DyFe6Ge6 (dysprosium iron germanide) [Cmcm]
functional: r2SCAN
mass density: 8.38 g/cm3
formation energy with respect to competing phases: -2 meV per atom
DOS(EF): 0.35 per eV per atom

tungsten(VI) dichloride dioxide (WO2Cl2) [Pmc2_1]
functional: r2SCAN+D4
mass density: 4.01 g/cm3
formation energy with respect to competing phases: 14 meV per atom
experiment: WO2Cl2 (phase not stated): density 4.67 g/cm³

zinc silicate-II
functional: r2SCAN
mass density: 4.67 g/cm3
formation energy with respect to competing phases: 16 meV per atom
E_coh per atom: 4.96 eV atom⁻¹
experiment: Zn2SiO4 (willemite, R-3): density 4 g/cm³ (specific gravity)

10H-silicon carbide [P3m1]
functional: r2SCAN
mass density: 3.23 g/cm3
formation energy with respect to competing phases: -294 meV per atom
E_coh per atom: 6.44 eV atom⁻¹
experiment: SiC (6H, P63mc): density 3.21 g/cm³ (calculated from cell, X-ray); SiC (β (cubic), F-43m): cohesive energy 6.34 eV per atom

Ag6HgIn [Amm2]
functional: r2SCAN
mass density: 10.91 g/cm3
formation energy with respect to competing phases: 8 meV per atom
E_coh per atom: 2.53 eV atom⁻¹
DOS(EF): 0.29 per eV per atom

InGaTe [P3m1]
functional: rev-vdW-DF2
mass density: 6.07 g/cm3
formation energy with respect to competing phases: 38 meV per atom
DOS(EF): 0.24 per eV per atom

FeSbS [P21/c]
functional: r2SCAN+rVV10
mass density: 7.12 g/cm3
formation energy with respect to competing phases: 66 meV per atom
E_coh per atom: 3.87 eV atom⁻¹
experiment: density 6.91 g/cm³ (gudmundite)

Sr2Hf3S8 [C2/m]
functional: r2SCAN
mass density: 4.83 g/cm3
formation energy with respect to competing phases: 13 meV per atom
E_coh per atom: 5.58 eV atom⁻¹

intermetallic ScTi2Al5 [I4/mmm]
functional: r2SCAN
mass density: 3.44 g/cm3
formation energy with respect to competing phases: 22 meV per atom
E_coh per atom: 4.38 eV atom⁻¹
DOS(EF): 0.54 per eV per atom

cesium tetrachloromanganate(II) (Cs2MnCl4) [I4/mmm]
functional: r2SCAN+U+rVV10
mass density: 3.51 g/cm3
formation energy with respect to competing phases: -3 meV per atom

P2Te3 [R-3m]
functional: HSE06+D3
mass density: 6.22 g/cm3
formation energy with respect to competing phases: 178 meV per atom

Cu72SnSi23 (copper tin silicide) [P-6m2]
functional: r2SCAN
mass density: 7.86 g/cm3
formation energy with respect to competing phases: 31 meV per atom
E_coh per atom: 4.12 eV atom⁻¹
DOS(EF): 0.26 per eV per atom